Simulation summary

antifluorite Be2B [Fm-3m] was studied in BLYP, where its isotropic shear modulus equals 114 GPa, its isotropic Young's modulus equals 270 GPa, its isotropic Poisson's ratio equals 0.183, its elastic constant C11 equals 257 GPa, its elastic constant C12 equals 84.4 GPa and its elastic constant C13 equals 84.4 GPa. Experiment gives it a shear modulus of 130 GPa (ceramic, contains BeO and BeB2 impurities, some porosity). hexagonal Fe₂P [P-62m] was studied in RPBE, where its isotropic shear modulus equals 93.8 GPa, its isotropic Young's modulus equals 244 GPa, its isotropic Poisson's ratio equals 0.303, its elastic constant C11 equals 334 GPa, its elastic constant C12 equals 142 GPa and its elastic constant C13 equals 153 GPa. 2H-SnS2 [P-3m1] was studied in vdW-DF2, where its isotropic shear modulus equals 16.4 GPa, its isotropic Young's modulus equals 41.2 GPa, its isotropic Poisson's ratio equals 0.259, its elastic constant C11 equals 96.5 GPa, its elastic constant C12 equals 27.3 GPa and its elastic constant C13 equals 11.5 GPa.